{"formula": "aqueous reaction Si(NHSiH3)2F-NHSiH3 + HF + H3O⁺ (Si–N cleavage, silicon nitride cluster model)", "case": "with 3 extra water molecules treated explicitly, 1 mol L⁻¹ preassembled etchant, via an associative pathway", "xc": "r2SCAN-D4/SMD//B3LYP-D4", "remark": "this method missed its lab check", "relative Gibbs energy of the adduct INT2 (25 °C, separated reactants as zero) [kJ/mol]": -17.8}
{"formula": "aqueous cleavage of the Si-O bond of Si(OH)2F-OH by F⁻ with NH4⁺", "case": "with 3 extra water molecules treated explicitly, 1 mol L⁻¹ preassembled etchant, via an associative pathway", "xc": "DLPNO-CCSD(T)/CBS//B3LYP-D4 plus ωB97M-V/SMD solvation", "remark": "this method missed its lab check; a structure keeps a stray imaginary mode", "relative Gibbs energy of the adduct INT2 (25 °C, separated reactants as zero) [kJ/mol]": 41.3}
{"formula": "Si-O bond breaking by HF(aq) in SiO2 modeled as a SiF3-OSiH3 cluster", "case": "1 additional explicit water molecule(s), etchant 1 mol/L, associative pathway", "xc": "DLPNO-CCSD(T)/CBS//B3LYP-D4 plus ωB97M-V/SMD solvation", "remark": "this method missed its lab check; a structure keeps a stray imaginary mode", "relative Gibbs energy of the adduct INT2 (25 °C, separated reactants as zero) [kJ/mol]": 27.8}